Li2AcV2O6 (P4/mmm) was studied in r²SCAN, where its maximum local magnetic moment equals 1.12 μ_B, its saturation magnetisation μ_0M_s equals 0.00 T, its modulus of the electron spin polarization P(EF) equals 0.00 % and its energy of the lowest non-ferromagnetic order relative to the ferromagnetic state equals -36 meV per magnetic atom.
Within r2SCAN+rVV10, V3Te2Se (Cmcm) is found to have a maximum local magnetic moment of 2.50 μ_B and an energy of the lowest non-ferromagnetic order relative to the ferromagnetic state of -198 meV per magnetic atom.
Cr2GeTe3 (P21/m, monoclinic) was studied in r2SCAN+rVV10 (remark: the magnetic order is undecided), where its maximum local magnetic moment equals 3.52 μ_B, its saturation magnetisation μ_0M_s equals 0.50 T and its modulus of the electron spin polarization P(EF) equals 79 %.
MnAs2O4 (P42/mbc, tetragonal) was studied in HSEsol, where its maximum local magnetic moment equals 4.14 μ_B, its saturation magnetisation μ_0M_s equals 0.00 T and its energy of the lowest non-ferromagnetic order relative to the ferromagnetic state equals -71 meV per magnetic atom.
Ni4Pt3 (R-3m) was studied in r²SCAN, where its maximum local magnetic moment equals 1.02 μ_B, its saturation magnetisation μ_0M_s equals 0.53 T, its modulus of the electron spin polarization P(EF) equals 61 % and its energy of the lowest non-ferromagnetic order relative to the ferromagnetic state equals 26 meV per magnetic atom.
Within r²SCAN, Hf2NbCrC4 (R-3m, rhombohedral) is found to have a maximum local magnetic moment of 2.03 μ_B, a saturation magnetisation μ_0M_s of 0.00 T, a modulus of the electron spin polarization P(EF) of 0.00 % and an energy of the lowest non-ferromagnetic order relative to the ferromagnetic state of -56 meV per magnetic atom.
BaV2Sb2 (P-1) was studied in r²SCAN (remark: the magnetic order is undecided), where its maximum local magnetic moment equals 1.87 μ_B, its saturation magnetisation μ_0M_s equals 0.00 T and its modulus of the electron spin polarization P(EF) equals 0.00 %.
NiFeHfO5 (Pbca, orthorhombic) was studied in r2SCAN+U, where its maximum local magnetic moment equals 3.82 μ_B, its saturation magnetisation μ_0M_s equals 0.00 T and its energy of the lowest non-ferromagnetic order relative to the ferromagnetic state equals -69 meV per magnetic atom.
Within r2SCAN+rVV10, BiGeNbSe6 (P1) is found to have a maximum local magnetic moment of 0.51 μ_B, a saturation magnetisation μ_0M_s of 0.00 T and an energy of the lowest non-ferromagnetic order relative to the ferromagnetic state of -9 meV per magnetic atom.
ScCr2Zn (P4/nmm) was studied in r²SCAN, where its maximum local magnetic moment equals 2.96 μ_B, its saturation magnetisation μ_0M_s equals 0.00 T and its modulus of the electron spin polarization P(EF) equals 0.00 %.
Ba2ScCrN4 (P-1, triclinic) was studied in r²SCAN (remark: the magnetic order is undecided), where its maximum local magnetic moment equals 0.17 μ_B, its saturation magnetisation μ_0M_s equals 0.02 T and its modulus of the electron spin polarization P(EF) equals 51 %.
Within r²SCAN, cobalt monoboride (I41/amd, tetragonal) (remark: the magnetic order is undecided) is found to have a maximum local magnetic moment of 0.34 μ_B, a saturation magnetisation μ_0M_s of 0.23 T, a modulus of the electron spin polarization P(EF) of 26 % and an energy of the lowest non-ferromagnetic order relative to the ferromagnetic state of 2 meV per magnetic atom.
Within r²SCAN, CuTiSe2 (Cm, monoclinic) (remark: the magnetic order is undecided) is found to have a maximum local magnetic moment of 0.75 μ_B, a saturation magnetisation μ_0M_s of 0.00 T, a modulus of the electron spin polarization P(EF) of 0.00 % and an energy of the lowest non-ferromagnetic order relative to the ferromagnetic state of -1 meV per magnetic atom.
K2Ba10Ca2Ni7O27 (C2) was studied in r²SCAN, where its maximum local magnetic moment equals 1.90 μ_B, its saturation magnetisation μ_0M_s equals 0.07 T, its modulus of the electron spin polarization P(EF) equals 94 % and its energy of the lowest non-ferromagnetic order relative to the ferromagnetic state equals 9 meV per magnetic atom.
Cu2VO3 (P-3) was studied in r2SCAN+U (remark: the magnetic order is undecided), where its maximum local magnetic moment equals 0.84 μ_B, its saturation magnetisation μ_0M_s equals 0.04 T, its modulus of the electron spin polarization P(EF) equals 21 % and its energy of the lowest non-ferromagnetic order relative to the ferromagnetic state equals 4 meV per magnetic atom.
Within r²SCAN, Co2Mn5S8 (Cm, monoclinic) (remark: the magnetic order is undecided) is found to have a maximum local magnetic moment of 4.09 μ_B, a saturation magnetisation μ_0M_s of 0.26 T and an energy of the lowest non-ferromagnetic order relative to the ferromagnetic state of -175 meV per magnetic atom.